Simulation summary

formula, space group, case, method, remark, enthalpy of dissolution per solute atom at saturation [eV], ΔV [Å³ per solute atom]
SnGe3, P-4m2, dilute Pd solute, r²SCAN, it replaces Ge, 1.31, -6.0